r2SCAN gives In2O5Sn (space group Pnma, #62) a mean atomic volume of 12.6 Å^3/atom.

r2SCAN gives AgInLaSr (space group F-43m, #216) a mean atomic volume of 30.4 Å^3/atom.